First-principles data

compound	symmetry	system	functional	remark	result
ordered PbSe0.75S0.25	Cm	-	optB88-vdW	-	electron band mass 0.26 m_0
SrPbFeNbO6	F-43m	-	hybrid DFT (HSE06)	not the ground state	highest zone-center phonon frequency of the computed cell 848.6 cm⁻¹
η-AuSn4	Ccce	under uniaxial strain of +1.6% in the [001] direction	DFT (r2SCAN)	without LO-TO splitting	highest phonon wavenumber at q = 0 (without LO–TO splitting) 133 cm⁻¹
Mo10AlSn	C2/m	-	DFT-LDA	doubtful: it includes the strain energy of another functional's geometry	ΔE_f 0.07 eV/atom